Within SevenNet-0 (machine-learned potential), rhombohedral NaCu3O2 (R-3m, #166) (remark: without LO-TO splitting) is found to have a maximum zone-center phonon frequency (no LO-TO splitting) of 632 1/cm.

Au5HI4 (I4/mmm) was studied in rVV10 (remark: without LO-TO splitting), where its maximum zone-center phonon frequency (no LO-TO splitting) equals 132 1/cm.

Within SevenNet-0 (machine-learned potential), a freestanding sheet of HfSSe (εxx = +1.6%, other strain components zero, x ∥ shortest lattice vector) (remark: without LO-TO splitting) is found to have a maximum zone-center phonon frequency (no LO-TO splitting) of 297 1/cm.

A freestanding sheet of TeMoO6 (using the WMoO6 cell parameters) was studied in DFT-PBEsol (remark: without LO-TO splitting), where its maximum zone-center phonon frequency (no LO-TO splitting) equals 1027 1/cm.

Within SevenNet-l3i5 (machine-learned potential), orthorhombic GeBi2Se2Te2 (Imm2, #44) (remark: without LO-TO splitting) is found to have a maximum zone-center phonon frequency (no LO-TO splitting) of 165 1/cm.

Within PET-OMAD-S (machine-learned potential), Ga3AlN3Sb (P3m1) (remark: without LO-TO splitting) is found to have a maximum zone-center phonon frequency (no LO-TO splitting) of 691 1/cm.

Within AIREBO (force field), a freestanding sheet of carbon (C) (uniaxial strain εyy = +1%, y in-plane and ⊥ shortest lattice vector) (remark: without LO-TO splitting) is found to have a maximum zone-center phonon frequency (no LO-TO splitting) of 1788 1/cm.

Within MACE-MPA-0+D3(BJ) (machine-learned potential), orthorhombic MgGaInO4 (Imma, #74) (remark: without LO-TO splitting) is found to have a maximum zone-center phonon frequency (no LO-TO splitting) of 628 1/cm.

monoclinic ScInGaN3 (Cm, #8) was studied in PET-OMAD-S (machine-learned potential) (remark: without LO-TO splitting), where its maximum zone-center phonon frequency (no LO-TO splitting) equals 661 1/cm.

CoNi3Sn4 (P2/m) was studied in MACE-MPA-0 (machine-learned potential) (remark: without LO-TO splitting), where its maximum zone-center phonon frequency (no LO-TO splitting) equals 236 1/cm.

Within MACE-MPA-0 (machine-learned potential), monoclinic Ta12Pt2AgAl (P2/m, #10) (remark: without LO-TO splitting) is found to have a maximum zone-center phonon frequency (no LO-TO splitting) of 180 1/cm.

Within DFT (LDA), a freestanding sheet of HfSeTe (remark: without LO-TO splitting) is found to have a maximum zone-center phonon frequency (no LO-TO splitting) of 214 1/cm.